First-principles data

perovskite Ti3AlN, +1% uniaxial strain along [110]; SevenNet-l3i5 (machine-learned potential); energy relative to the unstrained structure: 0.750 meV per atom; longitudinal stress in uniaxial tension (+) or compression (−): 1.691 GPa
CaAgAs in P63/mmc, #194, +3% uniaxial strain along [11-20]; DFT (PBEsol); energy relative to the unstrained structure: 5.831 meV per atom; longitudinal stress in uniaxial tension (+) or compression (−): 3.068 GPa
NiFe in C2/m, -3% uniaxial strain along [010]; MEAM (force field); energy relative to the unstrained structure: 8.590 meV per atom; longitudinal stress in uniaxial tension (+) or compression (−): -8.343 GPa
InGaAl2AsSb3 in Pm, -1% uniaxial strain along [010]; MACE-MPA-0 (machine-learned potential); energy relative to the unstrained structure: 0.557 meV per atom; longitudinal stress in uniaxial tension (+) or compression (−): -0.601 GPa
TaNi3 in Pmmn, -3.6% uniaxial strain along [010]; PET-OMat-S (machine-learned potential); energy relative to the unstrained structure: 17.64 meV per atom; longitudinal stress in uniaxial tension (+) or compression (−): -13.29 GPa
molybdenum(IV) sulfide, free-standing 2D crystal, -0.5% uniaxial strain along a shortest lattice vector; DFT (LDA); energy relative to the unstrained structure: 0.307 meV per atom; 2D uniaxial stress σ (positive in tension): -0.708 N/m
Sn3GeSi in R3m, -2% biaxial strain in the (0001) plane; PET-OMat-S (machine-learned potential); energy relative to the unstrained structure: 8.057 meV per atom; mean in-plane stress σ_∥ (positive = tensile): -2.157 GPa
Si4CGe3 in Pm, +2.4% uniaxial strain along [001]; PET-MAD-S 1.6 (machine-learned potential); energy relative to the unstrained structure: 6.817 meV per atom; longitudinal stress in uniaxial tension (+) or compression (−): 4.835 GPa
Sn3V2O8, free-standing 2D crystal, +3.6% biaxial strain in its plane; PET-OMat-S (machine-learned potential); energy relative to the unstrained structure: 5.246 meV per atom; mean in-plane 2D stress (positive = tensile): 0.798 N/m
In2GaAl3N6 in Cm, #8, +1.5% shear strain between [100] and [010]; PET-OMat-S (machine-learned potential); energy relative to the unstrained structure: 0.726 meV per atom; shear stress σ_s: 1.248 GPa
tetragonal SiS2 in I-42d, -4.5% uniaxial strain along [100]; DFT (r2SCAN); energy relative to the unstrained structure: 5.146 meV per atom; longitudinal stress in uniaxial tension (+) or compression (−): -1.620 GPa
O3-NaScO2, +4.5% biaxial strain in the (0001) plane, other dimensions held; DFT (PBE); energy relative to the unstrained structure: 44.05 meV per atom; mean in-plane stress σ_∥ (positive = tensile): 12.18 GPa
Pb2LaNbO6 in Pmm2, -2% uniaxial strain along [001]; DFT (PBEsol); energy relative to the unstrained structure: 0.895 meV per atom; longitudinal stress in uniaxial tension (+) or compression (−): -0.633 GPa
LuInGa2O6 in P-3m1, -3% biaxial strain in the (0001) plane; DFT (PBEsol); energy relative to the unstrained structure: 20.10 meV per atom; mean in-plane stress σ_∥ (positive = tensile): -9.604 GPa
HfSnSi2O8 in I-4m2, -1.2% biaxial strain in the (001) plane; DFT (PBE); energy relative to the unstrained structure: 3.670 meV per atom; mean in-plane stress σ_∥ (positive = tensile): -4.230 GPa
In3GaTe2Se2, sheet, +2% uniaxial strain in its plane, at right angles to a shortest lattice vector; PET-OMAD-S (machine-learned potential); energy relative to the unstrained structure: 1.858 meV per atom; 2D uniaxial stress σ (positive in tension): 0.825 N/m
SnGeSe4 in P-3m1, #164, -1.2% uniaxial strain along [0001]; r2SCAN+D3(BJ); energy relative to the unstrained structure: 0.407 meV per atom; longitudinal stress in uniaxial tension (+) or compression (−): -0.367 GPa
La4ZrSi2O12 in R-3, #148, -1.6% biaxial strain in the (0001) plane; DFT (r2SCAN); energy relative to the unstrained structure: 7.318 meV per atom; mean in-plane stress σ_∥ (positive = tensile): -6.035 GPa
Ca7La in P-6m2, #187, -1% biaxial strain in the (0001) plane; SevenNet-0 (machine-learned potential); energy relative to the unstrained structure: 0.882 meV per atom; mean in-plane stress σ_∥ (positive = tensile): -0.341 GPa
ScBiSb2Se2Te4, free-standing 2D crystal, -1.5% uniaxial strain along a shortest lattice vector; PET-MAD-S 1.6+D3(BJ) (machine-learned potential); energy relative to the unstrained structure: 1.203 meV per atom; 2D uniaxial stress σ (positive in tension): -0.874 N/m
cubic BZO, +0.75% shear strain between [001] and [110]; DFT (PBE); energy relative to the unstrained structure: 0.162 meV per atom; shear stress σ_s: 0.649 GPa
Ge3Si in P3m1, #156, -0.75% biaxial strain in the (0001) plane; DFT (PBEsol); energy relative to the unstrained structure: 1.464 meV per atom; mean in-plane stress σ_∥ (positive = tensile): -1.437 GPa
WMoO6 in Pmm2, #25, +1.5% biaxial strain in the (010) plane, other dimensions held; PET-OMat-S (machine-learned potential); energy relative to the unstrained structure: 7.441 meV per atom; mean in-plane stress σ_∥ (positive = tensile): 5.298 GPa
KTi2CP in P4mm, #99, -1.5% biaxial strain in the (110) plane; MACE-MPA-0 (machine-learned potential); energy relative to the unstrained structure: 3.218 meV per atom; mean in-plane stress σ_∥ (positive = tensile): -1.635 GPa
LaNi3 in R-3m, #166, +1% uniaxial strain along [1-100]; DFT (PBEsol); energy relative to the unstrained structure: 0.511 meV per atom; longitudinal stress in uniaxial tension (+) or compression (−): 1.123 GPa
Sc2BiAlO6 in R3, #146, +2% uniaxial strain along [0001]; DFT (PBEsol); energy relative to the unstrained structure: 2.194 meV per atom; longitudinal stress in uniaxial tension (+) or compression (−): 3.103 GPa
cubic perovskite calcium titanium oxide, -1% biaxial strain in the (001) plane; DFT (r2SCAN); energy relative to the unstrained structure: 3.074 meV per atom; mean in-plane stress σ_∥ (positive = tensile): -4.399 GPa
ZrTi3Si4 in Pm, #6, +1% biaxial strain in the (001) plane; PET-MAD-S 1.6 (machine-learned potential); energy relative to the unstrained structure: 2.621 meV per atom; mean in-plane stress σ_∥ (positive = tensile): 2.667 GPa
CoNi in P4/mmm, #123, +1.5% biaxial strain in the (001) plane, other dimensions held; DFT (PBEsol) (remark: doubtful); energy relative to the unstrained structure: 6.912 meV per atom
Y2Sc4InN7 in R3m, #160, +2% biaxial strain in the (11-20) plane; DFT (PBE); energy relative to the unstrained structure: 11.81 meV per atom; mean in-plane stress σ_∥ (positive = tensile): 7.379 GPa
cubic perovskite potassium magnesium hydride, +0.75% biaxial strain in the (001) plane; DFT (PBE); energy relative to the unstrained structure: 0.335 meV per atom; mean in-plane stress σ_∥ (positive = tensile): 0.539 GPa
WRu3O8 in C2/m, -4.5% biaxial strain in the (010) plane, other dimensions held; PET-OMAD-S (machine-learned potential) (remark: doubtful: the cells may differ in a second way, such as a distortion that only some of them made, so their differences needn't come from the stated change); energy relative to the unstrained structure: 74.22 meV per atom; mean in-plane stress σ_∥ (positive = tensile): -24.95 GPa